DFT results

Formula	System	Method	Remark	Closest host-atom distance from Ar [Å]	Number of nearest neighbours of Ar
additional Ar atom in a-Ti35Al15N50	averaged over cells, highest saddle of the easiest percolating path	r²SCAN	a learned potential made the glass	2.31	6.7